Computed values

CsSrVS4 (P21/m) was studied in r2SCAN+rVV10, where its cesium electric field gradient (V_zz) equals 4.58 ×10²¹ V/m², its Cs-site field-gradient asymmetry parameter equals 0.17, its magnitude of the Cs quadrupole coupling constant equals 0.379 MHz, its highest-frequency Cs NQR line equals 0.081 MHz, its strontium electric field gradient (V_zz) equals 4.26 ×10²¹ V/m² and its Sr-site field-gradient asymmetry parameter equals 0.76.